First-principles data

r2SCAN run on A15 GaMo₃, (100) slab, a half layer of Mo termination above Mo₂Ga finished: outer atoms move out from slab middle (Mo) = -0.19 Å